Calculated properties

Calculations on the band of the torsion of SiH bonded to Ge (mixed with the bend of H bonded to two Si; one mode per cell) at the reacting site after the step SiH3* → SiH* + H2(g) (at two bonded surface atoms (Ge-SiH3 and Ge-H)) on otherwise H-passivated (110) surface of Si (slab model with a cell area of 1.3 nm²) with r2SCAN+rVV10 (remark: not checked against measurements; this method's intensities are noisy on Si and Ge, and weak ones by twofold or more; the product may have lower forms) yield an IR intensity per cell with the field normal to the surface of 1.9 km/mol.